Computed values

rhombohedral Ag1 Ho1 O2 (#166); HSE06 (remark: not the ground state); calculated bandgap 2.43 eV
hexagonal Ag1 Lu1 O2 (#194); GGA-PBEsol; C33 296.6 GPa; C44 10.08 GPa; Poisson's ratio (Voigt–Reuss–Hill average) 0.378
tetragonal Au1 K3 O2 Rb2 Te1 (#115); r²SCAN; formation energy -1.19 eV per atom
orthorhombic Ag1 Cu1 Hg1 Se4 Sn1 (#40); r²SCAN; V/N 26.5 Å3/atom